First-principles data

formula  space group  system  method  remark  result  observed
SiC  P6$_{3}$/mmc  -  DFT (PBEsol)  -  density of electronic states g(E) within roughly 0.2 eV on either side of the Fermi level 0.119 states/eV per atom; energy per atom referenced to the P63mc structure 707.0 meV/atom  -
Mn$_{3}$AuZn$_{2}$  Cmmm  -  MACE-MPA-0 (machine-learned potential)  without LO-TO splitting  highest-frequency Γ mode without LO–TO splitting 221 1/cm  -
cubic CsSnBr$_{3}$  Pm$\bar{3}$m  -2% uniaxial strain along [110]  PBE+D3(BJ)  -  effective mass of electrons 0.10 mₑ  -
CuZnO$_{2}$  C2/m  -  DFT (PBEsol)  -  density of electronic states g(E) within roughly 0.2 eV on either side of the Fermi level 0.559 states/eV per atom  -
Sn$_{2}$GeSeTe$_{2}$  P$\bar{3}$m1  -1.5% biaxial strain in the (10-10) plane  DFT (LDA)  -  V/N 27 Å^3/atom  -
HoNiB$_{4}$  I4/mmm  -  DFT (PBE)  -  lattice parameter along the a axis 7.510 Å; c-axis length 8.494 Å  a = 7.505, c = 8.506 Å (298 K)
In2GaSeS3  P3m1  at 4.5 GPa  PBE+D3(BJ)  -  V/N 22 Å^3/atom  -
K$_{2}$TaNbO$_{6}$  R3m  -  DFT (PBEsol)  -  V/N 13 Å^3/atom  -